DFT results

LAK on r2SCAN geometries gives an H atom (neighbours Zn at 1.67 Å (which has 3 O), Zn at 1.71 Å (3 O); nearest O at 2.62 and 2.64 Å) at an O vacancy holding two H (charge +2; as one H on metal and a hydroxyl; the missing O was bonded to 1 In, 1 Ga and 2 Zn; nearest metals Zn at 1.9 Å, Zn at 2.0 Å, Ga at 2.2 Å, In at 2.4 Å and Ga at 3.5 Å) in amorphous mixed oxide of indium, gallium and zinc in the atomic proportions 1:4:1 (remark: such values missed their lab check, which had only other elements; a learned potential made the glass; the structure isn't a minimum in HSE06) a C_Q(²H) of -0.042 MHz and an EFG tensor asymmetry of 0.66. r2SCAN ΔSCF on r2SCAN+rVV10 geometries predicts that a Mo atom (bonded to 2 O and 2 Cl, and to 2 C of the surface) of intact adsorbed MoO2Cl2 on diamond(100)-2×1, clean, symmetric-dimer model (0.99 nm⁻² coverage) (remark: not checked against measurements; partly dissociated, with a bond stretched by over 18%; less sure, as electrons probably drifted into a level that the hole pulls down; less sure for a transition metal in a compound) has a Mo 3d5/2 CLS (reference: Mo bonded to 2 O and 2 Cl in MoO2Cl2 gas) of -3.33 eV and a final-state term of ΔE_B(Mo 3d5/2) relative to Mo coordinated to 2 O and 2 Cl in gaseous MoO2Cl2 of -2.74 eV. rev-vdW-DF2 predicts that adsorbed acetic acid on the bare (110) surface of copper (molecular adsorbate, areal density 0.93 nm⁻²) (remark: the same calculation in r2SCAN+rVV10 missed its lab check) has an adsorption energy E_ads (negative = exothermic) of -0.72 eV. HSE06 ΔSCF on r2SCAN+rVV10 geometries predicts that an O atom (in a molecule with no bond to the surface; bonded to C and Pd; one of 4 alike) of intact adsorbed Pd(acac)2 on silanol-terminated SiO2 (α-cristobalite, (101) face) with 4.9 single ≡Si–OH sites per nm² (0.61 nm⁻² coverage) (remark: its lab check passed, but had no case like this) has an O 1s core-level binding energy (CLBE, from the surface's pre-adsorption vacuum level, aligned to one measured peak) of 537.85 eV and an E_B(O 1s) − E_B(substrate O 1s) of -0.10 eV. ωB97M-V/SMD//B3LYP-D4 gives Si–Si bond scission by HF2⁻ in water for the silicon model cluster Si(SiH3)F2–SiH3 (with 4 extra explicit water molecules and 1 M etchant, via an associative route) (remark: this method missed its lab check) a relative electronic energy of the pre-reactive complex (separated reactants set to zero) of -39.3 kJ mol⁻¹, an electronic energy of the first intermediate (adduct) relative to the separated reactants of -62.1 kJ mol⁻¹, a relative electronic energy of TS2 (Si-F forming and H transfer) vs. separated reactants of -31.4 kJ mol⁻¹, an E_el(INT2, adduct) − E_el(separated reactants) of -55.3 kJ mol⁻¹, an electronic energy of the third transition state relative to the separated reactants (Si-Si breaks) of -18.9 kJ/mol and an electronic energy of the third intermediate relative to the separated reactants, with the bond broken and a new group on the center of -38.1 kJ mol⁻¹. r2SCAN meta-GGA predicts that an In atom (neighbours O at 2.14, 2.14, 2.17, 2.20, 2.25 and 2.25 Å; nearest metal Zn at 2.89 Å; 5.0 Å from the defect) at an O vacancy holding one H (charge 0; as H on metal; the missing O was bonded to 1 In, 1 Ga and 1 Zn; nearest metals Zn at 1.7 Å, Ga at 1.8 Å, In at 2.3 Å, Zn at 3.4 Å and Zn at 3.5 Å) in amorphous In-Ga-Zn oxide (In:Ga:Zn = 5:1:6) (remark: not checked against measurements; a learned potential made the glass; it may ionize in a larger cell; this method's Ga and In couplings were 30 to 70% too small in two measured radicals; the isotropic part lacks core polarization; this form is never the stable one in HSE06) has an isotropic hyperfine constant A_iso of ¹¹⁵In of 101 MHz, a ¹¹⁵In HFCC (smallest-magnitude principal component) of 95.0 MHz, a principal ¹¹⁵In hyperfine coupling constant of intermediate magnitude of 96.0 MHz and a ¹¹⁵In hyperfine coupling tensor principal component (largest in magnitude) of 112 MHz. PBEsol ΔSCF on r2SCAN+rVV10 geometries predicts that an N atom (in C2H7GaNO; bonded to 2 C and Ga, and to Zn of the surface) of the adsorbed product of the step O-Ga(NMe2)2* + H2O → O-Ga(NMe2)(OH)* + HNMe2 (earlier: Ga(NMe2)3 monomer binds at O-H and loses NMe2 as HNMe2) on hydroxylated wurtzite ZnO(0001), with 5.6 bridging OH per nm² (coverage 0.92 per nm²) (remark: not checked against measurements; the slab has an unscreened polarization field; the product may have lower forms) has a core-level N 1s binding-energy shift (relative to N bonded to 2 C and Ga in gaseous Ga(NMe2)3) of -1.78 eV. PBEsol on HSE06 geometries gives a defect pair of Ca at the Hf position and Ta at the Hf position in monoclinic hafnia (charge -2, spin 1/2, about C1 symmetry, nucleus: Hf with 7 O at 2.05 to 2.24 Å, 3.41 Å from the atom with the most spin) a Voronoi atomic spin population ρ of 0.012 electrons. RPBE on r2SCAN geometries gives one impact of a neutral 25 eV Ar atom on Si(100)(2×1)-Cl, one Cl per dimer atom, with F substituted for Cl at 6.8 nm⁻² (incident at 0° to the surface normal, trajectory 1.31 Å and 0.63 Å from two Si atoms at depths of 2.5 Å and 3.8 Å below the top respectively, 0 K slab, snapshot at peak projectile force) (remark: not checked against measurements; one trajectory, not a mean) a potential energy V (zero for the slab at rest with the projectile far away) of 10.71 eV. r2SCAN ΔSCF on r2SCAN+rVV10 geometries gives a C atom (bonded to 2 H, N and C; one of 4 alike) of intact adsorbed Hf(NEtMe)4 on clean Mo(110) (0.65 nm⁻² coverage) (remark: its lab check passed, but had no case like this) a C 1s binding energy (referenced to the Fermi level, calibrated to one measured line) of 285.62 eV. PBEsol on HSE06 geometries predicts that a defect pair of Hf at the Al position and Sc at the Al position in wurtzite aluminum nitride (charge 0, spin 1/2, about C1 symmetry, nucleus: Hf with 4 N at 2.02 to 2.09 Å, part of the defect, 3.02 Å from the atom with the most spin) has a Voronoi atomic spin population ρ of 0.248 electrons. r2SCAN+rVV10 gives a (001)-cut slab of θ-Al2O3 (C2/m) with 5 cationic layers and vacuum on both sides (11.8 x 2.9 x 5.6 Å reference cell for hkl, uncovered surfaces) (remark: not checked against measurements) an abs. face-to-face vacuum-level offset of 1.77 eV.